* ordered Cd0.8Zn0.2S (R3m, no. 160), +2.4% (0001) biaxial strain, out-of-plane dimension fixed: Stillinger-Weber (force field) ΔE vs. the undeformed cell 13.82 meV atom⁻¹, mean biaxial stress (tension positive) 3.732 GPa
* 2H-gallium monoarsenide, +3% (11-20) biaxial strain: PET-OMAD-S (machine-learned potential) ΔE vs. the undeformed cell 16.89 meV atom⁻¹, mean biaxial stress (tension positive) 3.790 GPa
* Li2O (Pnma), -3% biaxial strain in the (100) plane: DFT (PBEsol) ΔE vs. the undeformed cell 9.527 meV atom⁻¹, mean biaxial stress (tension positive) -6.432 GPa
* SnS2 (stannic sulfide) (R-3m, no. 166), +2.4% uniaxial deformation along [1-100], cell otherwise fixed: rev-vdW-DF2 ΔE vs. the undeformed cell 4.566 meV atom⁻¹, axial stress under uniaxial loading (tensile positive) 2.679 GPa
* Pb7S3SeTe3 (R3m, no. 160), -4.5% (10-10) biaxial strain: r2SCAN meta-GGA ΔE vs. the undeformed cell 30.34 meV atom⁻¹, mean biaxial stress (tension positive) -3.620 GPa
* Sc2CI2 (P-3m1, no. 164), -1.5% (0001) biaxial strain: rev-vdW-DF2 ΔE vs. the undeformed cell 5.153 meV atom⁻¹, mean biaxial stress (tension positive) -2.471 GPa
* CaZnO2 (calcium zinc oxide) (Pmmn, no. 59), +2.4% (001) biaxial strain, out-of-plane dimension fixed: DFT (PBEsol) ΔE vs. the undeformed cell 12.43 meV atom⁻¹, mean biaxial stress (tension positive) 7.170 GPa
* HfCoGe (hafnium cobalt germanide) (Pnma, no. 62), +1.2% (001) biaxial strain: DFT (PBEsol) ΔE vs. the undeformed cell 3.420 meV atom⁻¹, mean biaxial stress (tension positive) 3.030 GPa
* CsK2AsO4 (I-42m), +0.5% uniaxial strain along [110]: DFT (PBEsol) ΔE vs. the undeformed cell 0.017 meV atom⁻¹, axial stress under uniaxial loading (tensile positive) 0.067 GPa
* Ca3RhCu (P21/m), -1.6% biaxial strain in the (100) plane: r2SCAN meta-GGA ΔE vs. the undeformed cell 3.060 meV atom⁻¹, mean biaxial stress (tension positive) -1.184 GPa
* GdCuSi (P63/mmc), -3% biaxial strain in the (10-10) plane: MACE-MPA-0 (machine-learned potential) ΔE vs. the undeformed cell 17.18 meV atom⁻¹, mean biaxial stress (tension positive) -4.975 GPa
* MgNi2Te3 (magnesium nickel telluride) (P6_322, no. 182), +1.6% (0001) biaxial strain: PET-OMat-S (machine-learned potential) ΔE vs. the undeformed cell 3.446 meV atom⁻¹, mean biaxial stress (tension positive) 1.639 GPa
* IrCu7 (P4/mmm), +3.6% shear strain between [100] and [001]: PET-OMat-S (machine-learned potential) ΔE vs. the undeformed cell 4.433 meV atom⁻¹, shear stress 3.239 GPa
* L12 TiCo3 (Pm-3m, no. 221), -0.75% [111] uniaxial strain: PET-OMat-S (machine-learned potential) ΔE vs. the undeformed cell 0.631 meV atom⁻¹, axial stress under uniaxial loading (tensile positive) -2.383 GPa
* fergusonite lutetium orthoniobate, +4.5% (001) biaxial strain: MACE-MPA-0 (machine-learned potential) ΔE vs. the undeformed cell 17.17 meV atom⁻¹, mean biaxial stress (tension positive) 1.855 GPa
* Sc4SiGeO10 (I-4m2, no. 119), +4.5% [110]/[001] shear strain: r2SCAN meta-GGA ΔE vs. the undeformed cell 7.161 meV atom⁻¹, shear stress 3.967 GPa